Computed values

* zircon-type HfSiO4, O vacancy (VO), charge +1, spin 1/2, about Cs symmetry, nucleus: O with 1 Si at 1.61 Å and 2 Hf at 2.13 to 2.29 Å, 1.61 Å from the atom with the most spin, mean of 2 alike: r2SCAN on HSE06 geometries (remark: this charge is never the stable one) electric quadrupole interaction constant eQV_zz/h of O-17 -2.94 MHz, integrated spin magnetization in the atom's Voronoi volume 0.054 electrons
* sapphire (Al2O3), C–vacancy complex (CAl–VAl), charge +1, spin 3/2, about C1 symmetry, nucleus: O with 3 Al at 1.87 to 1.94 Å, 5.13 Å from the atom with the most spin, mean of 2 alike: r2SCAN on HSE06 geometries (remark: a state with opposed spins is lower; the ground state is unsure) electric quadrupole interaction constant eQV_zz/h of O-17 -11.2 MHz, integrated spin magnetization in the atom's Voronoi volume 0.685 electrons
* InGaZnO4 [P2/m], Sn–vacancy complex (SnIn–VGa), Ga and Zn ordered in rows, charge -1, spin 1/2, on the In site with 6 O at a mean 2.19 Å, about C1 symmetry, nucleus: O with 2 Zn at 1.97 to 1.98 Å and 1 Ga at 2.14 Å, with the most spin: r2SCAN on HSE06 geometries electric quadrupole interaction constant eQV_zz/h of O-17 -12.1 MHz, integrated spin magnetization in the atom's Voronoi volume 0.771 electrons
* bixbyite In2O3 [Ia-3], interstitial O (O_i), charge -1, spin 1/2, about C1 symmetry, nucleus: O with 4 In at 2.10 to 2.42 Å and 1 O at 2.23 Å, 2.23 Å from the atom with the most spin: r2SCAN on HSE06 geometries (remark: this charge is never the stable one) electric quadrupole interaction constant eQV_zz/h of O-17 -3.61 MHz, integrated spin magnetization in the atom's Voronoi volume 0.268 electrons
* ordered Hf0.5Zr0.5O2 [Pc], Ga at the Hf position (GaHf), polar orthorhombic phase, Hf and Zr in alternate (001) planes, charge +1, spin 1, about C1 symmetry, nucleus: O with 1 Hf at 2.02 Å, 1 Zr at 2.12 Å and 1 O at 2.26 Å, 2.86 Å from the atom with the most spin: r2SCAN on HSE06 geometries (remark: a lower, rearranged state exists) electric quadrupole interaction constant eQV_zz/h of O-17 -9.22 MHz, integrated spin magnetization in the atom's Voronoi volume 0.554 electrons
* monoclinic ZrO2, vacancy–vacancy complex (VO–VZr), charge -1, spin 1/2, on the O site with 3 Zr at a mean 2.09 Å, about C1 symmetry, nucleus: O with 3 Zr at 2.06 to 2.17 Å, 2.6 Å from the atom with the most spin: r2SCAN on HSE06 geometries (remark: this charge is never the stable one) electric quadrupole interaction constant eQV_zz/h of O-17 0.85 MHz, integrated spin magnetization in the atom's Voronoi volume 0.052 electrons
* 4H-SiC, O–vacancy complex (OC–VSi), 4H polytype, charge -1, spin 1/2, on the hexagonal site of C and the quasi-cubic site of Si, about C1 symmetry, nucleus: O with 3 Si at 1.83 Å, part of the defect, 3.52 Å from the atom with the most spin: r2SCAN on HSE06 geometries electric quadrupole interaction constant eQV_zz/h of O-17 6.88 MHz, integrated spin magnetization in the atom's Voronoi volume 0.003 electrons
* baddeleyite-type HfO2, C–Si complex (CO–SiHf), charge +1, spin 1/2, on the O site with 4 Hf at a mean 2.20 Å, about C1 symmetry, nucleus: O with 3 Hf at 2.06 to 2.16 Å, 2.85 Å from the atom with the most spin: r2SCAN on HSE06 geometries (remark: this charge is never the stable one) electric quadrupole interaction constant eQV_zz/h of O-17 0.98 MHz, integrated spin magnetization in the atom's Voronoi volume 0.011 electrons
* beta-Ga2O3 [C2/m], Cu at the Ga position (CuGa), charge -1, spin 1/2, on the Ga site with 6 O at a mean 2.00 Å, about C1 symmetry, nucleus: O with 3 Ga at 1.84 to 2.02 Å and 1 Cu at 2.21 Å, 2.21 Å from the atom with the most spin: PBEsol on HSE06 geometries (remark: the sign means little, as η is near 1) electric quadrupole interaction constant eQV_zz/h of O-17 3.05 MHz
* alpha-quartz SiO2, Au interstitial (Au_i), charge 0, spin 1/2, about C1 symmetry, nucleus: O with 2 Si at 1.63 to 1.64 Å and 1 Au at 2.33 Å, 2.33 Å from the atom with the most spin: r2SCAN on HSE06 geometries (remark: this charge is never the stable one) electric quadrupole interaction constant eQV_zz/h of O-17 -5.09 MHz, integrated spin magnetization in the atom's Voronoi volume 0.045 electrons
* hexagonal La2O3 [P-3m1], vacancy of La, charge 0, spin 1/2, about C1 symmetry, nucleus: O with 1 O at 1.33 Å and 5 La at 2.78 to 2.91 Å, 1.33 Å from the atom with the most spin: r2SCAN on HSE06 geometries (remark: a lower, rearranged state exists; the state is in doubt; the sign means little, as η is near 1) electric quadrupole interaction constant eQV_zz/h of O-17 -13.9 MHz
* anatase TiO2 [I41/amd], Fe on Ti's site, charge 0, spin 2, about D2d symmetry, nucleus: O with 3 Ti at 1.88 to 2.01 Å, 4.27 Å from the atom with the most spin, mean of 4 alike: r2SCAN on HSE06 geometries electric quadrupole interaction constant eQV_zz/h of O-17 -1.03 MHz, integrated spin magnetization in the atom's Voronoi volume 0.003 electrons
* Si, Au–O complex (Au_Si–O_i), charge 0, spin 1/2, about Cs symmetry, nucleus: O with 2 Si at 1.62 to 1.63 Å, part of the defect, 3.79 Å from the atom with the most spin: r2SCAN on HSE06 geometries electric quadrupole interaction constant eQV_zz/h of O-17 -5.07 MHz, integrated spin magnetization in the atom's Voronoi volume 0.004 electrons
* wurtzite ZnO [P63mc], interstitial O, charge +1, spin 1/2, about C1 symmetry, nucleus: O with 4 Zn at 1.92 to 1.99 Å, 2.82 Å from the atom with the most spin, mean of 2 alike: r2SCAN on HSE06 geometries electric quadrupole interaction constant eQV_zz/h of O-17 -0.76 MHz, integrated spin magnetization in the atom's Voronoi volume 0.033 electrons
* sinoite (Si2N2O), F–vacancy complex (FO–VN), charge -1, spin 1/2, about C1 symmetry, nucleus: O with 2 Si at 1.63 to 1.64 Å, 4.39 Å from the atom with the most spin: r2SCAN on HSE06 geometries electric quadrupole interaction constant eQV_zz/h of O-17 -5.42 MHz, integrated spin magnetization in the atom's Voronoi volume 0.009 electrons